When Cd<sub>5</sub>ZnS<sub>2</sub>Te<sub>4</sub> (P3m1) is calculated with SOGGA, the cell volume per atom is 29 Å3/atom.
We ran LDA on AgCdSeF (P4/nmm) (remark: doubtful: it includes the strain energy of another functional's geometry) and found that its E<sub>form</sub> is -0.9 eV per atom.
We ran PBEsol on Ca<sub>2</sub>NiPdO<sub>6</sub> (R-3) (R-3 configuration, 0% heteroatomic pairs) and found that its E<sub>form</sub> is -1.6 eV per atom.
We ran MACE-MPA-0 (machine-learned potential) on Ge<sub>2</sub>STe (R3m) (biaxially strained by -0.75% in the (0001) plane) (remark: doubtful: it relaxed to a cell whose proportions differ from the given one's by over 8%) and found that its ΔE vs. the undeformed cell is 0.446 meV/atom and its mean in-plane stress σ<sub>∥</sub> (positive = tensile) is -0.363 GPa.
When In<sub>2</sub>Al<sub>5</sub>As<sub>6</sub>P (R3m) is calculated with PBEsol, the hole effective mass (harmonic mean over directions) is 0.239 m0.
When Cd<sub>4</sub>ScAlO<sub>7</sub> (P6<sub>3</sub>/mmc) (at the lattice parameters of Zn<sub>4</sub>ScAlO<sub>7</sub>) is calculated with r2SCAN, the average nearest-neighbor distance ⟨d<sub>NN</sub>⟩ is 1.932 Å and the mean Cd-site bond distance (CN = 4) is 2.020 Å.
When NbPt<sub>8</sub> (I4/mmm) is calculated with v2-sregTM, the theoretical band-gap energy is 0.0 eV.
When Hf<sub>3</sub>Sn (Pm-3m) is calculated with PBEsol, the cell volume per atom is 21 Å3/atom.
When CaAg<sub>2</sub>S<sub>2</sub> (P-3m1) (at p = 20 GPa) is calculated with PBEsol, the hole effective mass (harmonic mean over directions) is 0.390 m0 and the median of the optical transition energies is 5.146 eV.
We ran HSE06 on MnIr2 (Cmcm) (remark: not the ground state; doubtful) and found that its theoretical band-gap energy is 0.0 eV.
When In<sub>4</sub>N<sub>2</sub>PAs (P3m1) is calculated with revTPSS (remark: doubtful: it includes the strain energy of another functional's geometry), the E<sub>form</sub> is 0.2 eV per atom.
When Sr<sub>4</sub>TaSbN<sub>2</sub>O<sub>6</sub> (Amm2) is calculated with HSE06, the theoretical band-gap energy is 4.0 eV.